Calculated properties

Ir(111), with a quarter layer of O in fcc hollows (2×2), surface O atom (bonded to 2 Ir, and to Si of the adsorbate; 0.5 Å above the adsorbate-free surface's top heavy atom) beside intact adsorbed SiH2, coverage 0.98 per nm² | RPBE ΔSCF on r2SCAN+rVV10 geometries (remark: its lab check passed, but had no case like this; at best metastable, as a reacted form is lower; a bond of the surface opens) | binding energy Eb of the oxygen 1s level with respect to the Fermi energy after calibration to one experimental line: 529.82 eV
methylated amorphous SiO2 (a model of SiOCH), with 2.8 Si-CH3 and 1.4 OH per nm², reaction O-[C3H9Si]* + AlEt3 → O-AlEt2* + [C3H9Si]Et (AlEt3 = triethylaluminium) at a full inhibitor layer of (dimethylamino)trimethylsilane (bound by SiMe3(NMe2) + H* → SiC3H9* + C2H7N; 0.7 per nm²), 1.45 nm² cell, gas at 10 Pa | transition-state theory on optB88-vdW//r2SCAN+rVV10 (remark: not checked against measurements; one patch of a glass that a learned potential made; the slab may have a lower form; with estimated vibrations) | log10 of the rate constant from the adsorbed state in s⁻¹ at 250 °C: -5.1
gas-phase reaction CH3CH2OH + Si(OCH3)(OSiH3)3 → CH3OH + Si(OSiH3)3(OCH2CH3), second reactant: a molecular model of a methoxy group; surface modeled: silica | ωB97M-V//ωB97X-D3(BJ) | Eckart tunneling correction factor for the highest transition state at 100 °C: 1.6 | Eckart tunneling correction factor for the highest transition state at 200 °C: 1.3 | Eckart tunneling correction factor for the highest transition state at 300 °C: 1.2 | Eckart tunneling correction factor for the highest transition state at 400 °C: 1.2
amorphous Ga-Zn-O with Ga:Zn = 1:5, O atom (bonded to 1 Ga and 3 Zn; 3.00 Å from the defect) at interstitial H (charge -1; as H on metal; nearest metals Zn at 1.6 Å, Zn at 1.8 Å, Zn at 1.9 Å, Zn at 3.3 Å and Zn at 3.4 Å) | HSE06 on r2SCAN geometries (remark: such values missed their lab check; a learned potential made the glass; usually not the lowest form at this charge) | NQCC C_Q for ¹⁷O: -2.94 MHz
WOI2 adsorbed on Si-terminated tetragonal WSi2(112) | r2SCAN+rVV10//rev-vdW-DF2 (remark: the same calculation in rev-vdW-DF2 missed its lab check; the surface itself rearranges; some starts fell apart, so it may be short-lived) | E_ads (negative if bound): -4.88 eV | E_form using solid W and HI, H2O and H2 gases as references: -3.41 eV
an O vacancy holding one H in amorphous In-Ga-Zn oxide (In:Ga:Zn = 1:1:2), 24 sampled sites that can trap electrons, Fermi level at the conduction band minimum | HSE06 (relaxed in HSE06) (remark: a learned potential made the glass; not checked against measurements) | proportion of sites with equilibrium charge state +1: 100 %
vacuum-separated Hf0.5Zr0.5O2 (110) slab containing 8 cation planes and constructed from the non-centrosymmetric orthorhombic structure (space group Pca2_1), polarization along c, alternating Hf and Zr planes, 2 O per 37 Å² cell on each surface replaced by 2 F each | r2SCAN+rVV10 (remark: not checked against measurements) | ECoN in cation layer 1 from the surface (mean of both sides): 5.6 | ECoN in cation layer 2 from the surface (mean of both sides): 6.5 | ECoN in cation layer 3 from the surface (mean of both sides): 6.6 | ECoN in cation layer 4 from the surface (mean of both sides): 6.7
the gas-phase reaction H2O + SiH(NH2)3 → H2 + Si(OH)(NH2)3, second reactant: a molecular model of a hydride on nitride; surface modeled: silicon nitride | ωB97M-V//ωB97X-D3(BJ) | Eckart tunneling correction factor for the highest transition state at 100 °C: 2 | Eckart tunneling correction factor for the highest transition state at 200 °C: 1.5 | Eckart tunneling correction factor for the highest transition state at 300 °C: 1.3 | Eckart tunneling correction factor for the highest transition state at 400 °C: 1.2
W(110) (clean surface), bis(acetylacetonato)dioxomolybdenum adsorbed on a full inhibitor layer of aniline (bound by aniline → C6H6N* + ½ H2; 2.0 per nm²), 1.48 nm² supercell, gas pressure 10 Pa | transition-state theory on r2SCAN+rVV10 (remark: not checked against measurements; with estimated vibrations) | log10(θ) at adsorption-desorption equilibrium for the intact molecule, 250 °C, reactions ignored: 0.0
gaseous CrF, name: chromium monofluoride | r2SCAN-D4//ωB97X-D3(BJ) (remark: not checked against measurements) | VIE: 8.44 eV | adiabatic IP: 8.35 eV | EA (vertical): 0.67 eV | electron affinity (adiabatic): 0.67 eV | vertical electron detachment energy of the anion: 0.72 eV
tetragonal tantalum trialuminide (101) surface (I4/mmm), outer planes as cut: Ta/Al/Al/Al at depths of 0.0/0.9/1.8/2.6 Å, axes: 3.8 × 3.8 × 8.6 Å | RPBE//rev-vdW-DF2 (remark: not checked against measurements) | specific surface energy (at mid-range chemical potentials): 3.22 J/m^2
the reaction HF* → F* + H* on Cu(111) | rev-vdW-DF2 | length of the breaking F-H bond in the transition state: 1.49 Å | rigid-slab imaginary frequency at the first-order saddle point, given as a positive number: 783 cm^-1 | net adsorbate charge at the transition state from Bader analysis: -0.59 e | zero-point energy contribution to the forward activation barrier: -0.13 eV
Be and Hf co-doped wurtzite GaN (25% and 25% of cation sites, respectively), fully relaxed Ga24Be12Hf12N48 supercell, one special quasi-random structure | r2SCAN (remark: the same calculation in HSE06 missed its lab check) | theoretical Eg (counting any defect levels): 2.58 eV
gaseous SiCl3(NEt2)⁻, doublet, anion of: trichloro(diethylamino)silane | ωB97X-D3(BJ) | shortest centre–ligand Si–Cl bond distance: 2.140 Å | center-to-ligand d_max(Si–Cl): 2.297 Å | r(Si-N): 1.737 Å | smallest ∠(Cl–Si–Cl): 95 deg | maximum bond angle θ(Cl-Si-Cl): 155 deg | Cl-Si-N bond angle (min.): 99 deg
cubic carbon (Fd-3m), under [110] uniaxial tensile stress | r2SCAN | spacing of the C-C neighbours stretched most by the load at 0% strain in tension: 1.541 Å | spacing of the C-C neighbours stretched most by the load at 1% strain in tension: 1.550 Å | spacing of the C-C neighbours stretched most by the load at 2.5% strain in tension: 1.565 Å | spacing of the C-C neighbours stretched most by the load at 5% strain in tension: 1.590 Å | spacing of the C-C neighbours stretched most by the load at 7.5% strain in tension: 1.616 Å | spacing of the C-C neighbours stretched most by the load at 10% strain in tension: 1.643 Å
cubic scandium trialuminide (Pm-3m), Ni dopant on an Al site (Ni_Al) | r2SCAN + defect scattering theory (remark: not checked against measurements) | residual resistivity increase per at.% of defects, dilute limit: 10.3 μΩ cm per at.%
one W atom on free-standing monolayer 1H-WSe2 with a vacancy of one W and three of its Se neighbours (cut from the upper face), at the transition state for passing through | r2SCAN+rVV10 | deformation energy of the sheet: 2.11 eV
Cl-covered Mo(110) (3.6 Cl atoms per nm² on the terrace), etch step *MoOCl2 + *Cl → MoOCl3(g) (the Mo is an adatom, and takes Cl from the terrace), in-plane supercell area: 1.12 nm2 | r2SCAN+rVV10 (remark: not checked against measurements; a structure isn't fully relaxed) | reaction energy to the most stable adsorbed product state found: 0.54 eV
amorphous Al2O3 MIM capacitor with Ru(0001) electrodes, Al atom (bonded to 4 O at 1.74 to 1.90 Å and 1 Ru at 3.08 Å; 2.4 Å into the amorphous Al2O3 from the electrode's outer plane) in a stack | r2SCAN ΔSCF (remark: atoms' shifts narrowly missed their lab check; one small model of the interface; the stack has a lower, rebuilt form; the oxide's binding energies are probably too high) | binding energy of the aluminum 2p core level from the Fermi energy, calibrated using one experimental line: 74.02 eV
the fourth transition state in the aqueous cleavage of the Si-N bond of Si(NH2)2F-NH2 (a cluster model of silicon nitride) by water (helped by H3PO4), 3 further explicit waters, etchant at 1 mol/L, associative path; at this point: Si-O forms and H transfer | B3LYP-D4/C-PCM | internuclear distance of the scissile Si–N bond to the leaving group: 1.875 Å | abs(ν_imag): 115 cm^-1 | d(Si–O) of the forming bond: 2.722 Å | attack angle relative to the bond to the leaving group: 71 deg
FeB-type TiSi(010) / O (3.1 atoms/nm²) / FeB-type TiSi(010) stack, lower layer first, close-packed rows parallel | PBEsol + Landauer transport (remark: the same calculation in r2SCAN missed its lab check on sharp joins of pure metals; an idealized interface; a lower structure may exist) | Sharvin-corrected specific resistance: 2.36 fΩ m² | mean electron reflection probability: 37.9 % | ballistic Landauer conductance per unit area: 0.1605 ×10¹⁵ S/m²
gaseous GeCl3(PMe3), name: trichloro(trimethylphosphine)germanium | ωB97M-V//ωB97X-D3(BJ) (remark: not checked against measurements) | AEA to a weakly bound anionic complex of fragments: 3.30 eV
the gas-phase reaction Si(CH3)3(OCH3) + SiH(OSiH3)3 → SiH(CH3)3 + Si(OCH3)(OSiH3)3, second reactant: a molecular model of a hydride; surface modeled: silica | ωB97X-D3(BJ) | S(TS) − S(separated reactants) at 298 K and 1 bar on the singlet spin surface: -213.2 J/(mol K) | ZPE contribution to ΔH‡ relative to the separated reactants on the singlet surface: 9.1 kJ/mol
gas-phase dissociative electron attachment e⁻ + SiMe2(OMe)2 → SiMe(OMe)2 + CH3⁻ | r2SCAN-D4//ωB97X-D3(BJ) (remark: not checked against measurements) | thermochemical onset at 0 K: 3.88 eV
adsorbed CHCHC on Al-terminated Al3Ti(110) | r2SCAN+rVV10//rev-vdW-DF2 (remark: the same calculation in rev-vdW-DF2 missed its lab check) | formation energy relative to CH4(g) and H2(g): 4.10 eV
monoclinic (P21/c) Hf0.5Zr0.5O2 with Ge on 6.25% of the cation sites, clamped to the polar phase's (111) plane at +1% biaxial strain, in its own lowest orientation, one quasi-random Hf15Zr15Ge2O64 cell | r2SCAN+rVV10 (remark: the monoclinic phase is strongly distorted) | mean Z* of Ge: 4.36 e | mean Z* of Hf: 5.23 e | mean Z* of Zr: 5.33 e | mean Z* of O: -2.61 e
aqueous Si(CH2SiH3)2F-CH2SiH3 + H2O reaction (Si–C cleavage, cluster model of SiC or SiCO), associative pathway in pure water, 3 extra explicit H2O | r2SCAN-D4/SMD//B3LYP-D4 (remark: this method missed its lab check) | Gibbs energy change ΔG for forming the prereaction complex from the separated reactants at 25 °C: 21.3 kJ/mol | relative Gibbs energy of TS1 (Si-O formation, 25 °C, separated reactants taken as zero): 114.2 kJ/mol | Gibbs free energy of the first intermediate (adduct) relative to the separated reactants at 25 °C: 103.4 kJ/mol | Gibbs free energy of the second intermediate (adduct) relative to the separated reactants at 25 °C: 103.0 kJ/mol | Gibbs energy of the third transition state relative to the separated reactants (Si-C breaks and 2 H transfers, 25 °C): 169.5 kJ/mol | ΔG(separated reactants → product complex) at 25 °C: -73.0 kJ/mol
O vacancy near the interface of a-HfO2 on ML WS2, layer: amorphous HfO2, distance from interface 1: 1.1 Å, bonded atoms: 2 Hf | TASK (remark: one site in one model; shallow levels aren't counted; the defect moves or rebonds away from this site; a lower structure may be missing) | most stable charge state from VBM to CBM of ML WS2: 2 e
zinc-blende Ge0.5Si0.5, Ta in an interstitial position (Ta_i) | DD-RSH-CAM (remark: a lower state may be missing; this method missed its lab check on levels) | FWHM at 300 K of the luminescence from electron capture by a centre of charge +1: 0.20 eV
wurtzite aluminium nitride (P63mc), C–Si defect pair (C_N–Si_Al), global-minimum configuration found for each charge state | DD-r2SCAN (remark: not checked against measurements) | trace of the relaxation volume tensor for q = +1, EF at the VBM: 0.5 Å3 | relaxation volume ΔV_rel of the +1 charge state, Fermi energy at the conduction band edge: 7.5 Å3 | linear strain dependence of the formation energy under in-plane biaxial tension on (001), defect charge +1, Fermi level pinned at the valence band edge: 42 meV/% | dE_f/dε for uniaxial stress ∥ [100] (ε > 0 in tension, q = +1, EF = E_VBM, min. over orientations): 13 meV/% | maximum strain derivative of the defect formation energy over orientations, uniaxial tension along [100], charge state +1, Fermi level at the VBM: 19 meV/%
Ga2O3 in the amorphous phase, Ga atom (neighbours O at 1.91, 1.92, 1.99 and 2.16 Å; nearest metal Ga at 2.98 Å; 2.01 Å from the defect) with the most spin in its sphere at an O vacancy holding one H (charge 0; as H on metal; the missing O was bonded to 3 Ga; nearest metals Ga at 1.9 Å, Ga at 2.0 Å, Ga at 2.4 Å, Ga at 3.4 Å and Ga at 3.6 Å) | r2SCAN (remark: not checked against measurements; a learned potential made the glass; it may ionize in a larger cell; this method's Ga and In couplings were 30 to 70% too small in two measured radicals; the isotropic part lacks core polarization; this form is never the stable one in HSE06) | ⁶⁹Ga isotropic hyperfine coupling constant: 4222 MHz | principal ⁶⁹Ga hyperfine coupling constant of smallest magnitude: 4176 MHz | intermediate-magnitude principal value of the ⁶⁹Ga hyperfine tensor: 4178 MHz | largest-magnitude principal component of the gallium-69 hyperfine interaction: 4312 MHz
polar orthorhombic (Pca21) ZrO2 with Y on 6.25% of the cation sites and compensating vacancies on 1.56% of the O sites, (001) film at +1% biaxial strain, one quasi-random Zr30Y2O63 cell, uniform polarization reversal with oxygen crossing the cation planes, through Pbcm | r2SCAN+rVV10 | mean anion travel with respect to the cation sublattice: 0.730 Å | path-averaged dynamical charge of the anion: -2.04 e